With r2SCAN, we obtain for Hf on Ga's site next to interstitial O in beta-Ga2O3 (C2/m) an Eb (positive = bound) for (Hf_Ga–Oᵢ)[2+] from Hf_Ga[+] + Oᵢ[+] of -0.13 eV, an Eb (positive = bound) for (Hf_Ga–Oᵢ)[+] from Hf_Ga[+] + Oᵢ[0] of 0.49 eV and an Eb (positive = bound) for (Hf_Ga–Oᵢ)[-] from Hf_Ga[+] + Oᵢ[2-] of 2.10 eV.

With r2SCAN, we obtain for a defect pair of a substitutional Hf impurity at the Zr site and a substitutional Al impurity at the Zr site in monoclinic ZrO₂ (P2₁/c) an Eb (positive = bound) for (Al_Zr–Hf_Zr)[0] from Al_Zr[0] + Hf_Zr[0] of 0.01 eV and an Eb (positive = bound) for (Al_Zr–Hf_Zr)[-] from Al_Zr[-] + Hf_Zr[0] of 0.02 eV.

Calculations on Mg on Hf's site next to Sr on Hf's site in HfZrO4 (Pc) (an ordered alloy) with r2SCAN (remark: the host may rearrange around Mg_Hf(0)) yield an Eb (positive = bound) for (Mg_Hf–Sr_Hf)[0] from Mg_Hf[0] + Sr_Hf[0] of 1.40 eV.

Calculations on B on Si's site next to C on Si's site in alpha-quartz SiO2 (P3221) with r2SCAN yield an Eb (positive = bound) for (B_Si–C_Si)[0] from B_Si[0] + C_Si[0] of 0.99 eV and an Eb (positive = bound) for (B_Si–C_Si)[-] from B_Si[-] + C_Si[0] of -0.13 eV.

Calculations on La on Hf's site next to Zr on Hf's site in monoclinic HfO2 (P21/c) with r2SCAN yield an Eb (positive = bound) for (La_Hf–Zr_Hf)[0] from La_Hf[0] + Zr_Hf[0] of 0.01 eV and an Eb (positive = bound) for (La_Hf–Zr_Hf)[-] from La_Hf[-] + Zr_Hf[0] of 0.01 eV.

With r2SCAN, we obtain for a defect pair of the F interstitial and a substitutional N impurity at the C site in 4H-SiC an Eb (positive = bound) for (N_C–Fᵢ)[2+] from N_C[+] + Fᵢ[+] of -0.15 eV and an Eb (positive = bound) for (N_C–Fᵢ)[0] from N_C[+] + Fᵢ[-] of 0.89 eV.

Calculations on C on Al's site next to a vacancy of O in alpha-Al2O3 (R-3c) with PBE0 (remark: C_Al–v_O can rearrange into a lower defect) yield an Eb (positive = bound) for (C_Al–V_O)[+] from C_Al[+] + V_O[0] of 1.87 eV.

Calculations on a defect pair of an O-site vacancy and a substitutional Si impurity at the La site in hexagonal La₂O₃ with HSE06 yield an Eb (positive = bound) for (Si_La–V_O)[3+] from Si_La[+] + V_O[2+] of 0.31 eV, an Eb (positive = bound) for (Si_La–V_O)[2+] from Si_La[+] + V_O[+] of 0.21 eV, an Eb (positive = bound) for (Si_La–V_O)[+] from Si_La[+] + V_O[0] of 0.35 eV and an Eb (positive = bound) for (Si_La–V_O)[-] from Si_La[-] + V_O[0] of 0.38 eV.

Calculations on an As-vacancy complex in diamond (C) with HSE06 yield an Eb (positive = bound) for (As_C–V_C)[+] from As_C[+] + V_C[0] of 5.48 eV, an Eb (positive = bound) for (As_C–V_C)[0] from As_C[+] + V_C[-] of 7.15 eV and an Eb (positive = bound) for (As_C–V_C)[-] from As_C[+] + V_C[2-] of 10.60 eV.

Calculations on Zn on Ga's site next to a vacancy of Ga in InGaZnO4 (P2/m) (an ordered alloy) with HSE06 (remark: Zn_Ga–v_Ga(+1) can rearrange into a lower defect; the host may rearrange around Zn_Ga–v_Ga(+1); the host may rearrange around v_Ga(0); v_Ga can rearrange into a lower defect) yield an Eb (positive = bound) for (Zn_Ga–V_Ga)[+] from Zn_Ga[+] + V_Ga[0] of 1.52 eV.

Calculations on Se on Si's site next to Zn on Si's site in diamond cubic Si (Fd-3m) with r2SCAN yield an Eb (positive = bound) for (Se_Si–Zn_Si)[+] from Se_Si[2+] + Zn_Si[-] of 1.89 eV and an Eb (positive = bound) for (Se_Si–Zn_Si)[0] from Se_Si[+] + Zn_Si[-] of 2.18 eV.

With HSE06, we obtain for a defect pair of a substitutional B impurity at the Si site and a substitutional B impurity at the Si site in zinc-blende Si₀.₅Ge₀.₅ (F4̄3m) (atomically ordered alloy) (remark: B_Si–B_Si(-2) can rearrange into a lower defect; B_Si(-1) can rearrange into a lower defect) an Eb (positive = bound) for (B_Si–B_Si)[2-] from B_Si[-] + B_Si[-] of -0.39 eV.

Calculations on a defect pair of the H interstitial and the F interstitial in wurtzite GaN (P6₃mc) with HSE06 (remark: F_i–H_i(+2) can rearrange into a lower defect; F_i–H_i can rearrange into a lower defect; F_i can rearrange into a lower defect) yield an Eb (positive = bound) for (Fᵢ–Hᵢ)[2+] from Fᵢ[+] + Hᵢ[+] of 0.06 eV.

With HSE06, we obtain for As on Ge's site next to Si on Ge's site in diamond-cubic Ge (Fd-3m) an Eb (positive = bound) for (As_Ge–Si_Ge)[+] from As_Ge[+] + Si_Ge[0] of -0.01 eV.

With PBE0, we obtain for a defect pair of a substitutional Mg impurity at the Al site and a substitutional Hf impurity at the Al site in w-AlN an Eb (positive = bound) for (Hf_Al–Mg_Al)[+] from Hf_Al[+] + Mg_Al[0] of 0.17 eV, an Eb (positive = bound) for (Hf_Al–Mg_Al)[0] from Hf_Al[+] + Mg_Al[-] of 0.62 eV and an Eb (positive = bound) for (Hf_Al–Mg_Al)[-] from Hf_Al[0] + Mg_Al[-] of 0.18 eV.